DFT results

r2SCAN+rVV10 predicts that one In atom on suspended single-layer h-BN with a 21.8° tilt GB made of 5-7 rings, N-N bonded (saddle-point geometry for through-sheet diffusion) has a deformation energy of the sheet of 9.75 eV.